## the reaction Co(cyclo[C(CHCH3)CHCHCHCH])(EtCp)* → Co(EtCp)* + cyclo[C(CHCH3)CHCHCHCH]* on Al/Co-terminated CoAl(110)
optB88-vdW//rev-vdW-DF2 results
remark: the same calculation in rev-vdW-DF2 missed its lab check; no saddle, as the path falls straight to the products; the top lies below the separated reactants or products
energy of the proposed path's top above the adsorbed reactant: -0.08 eV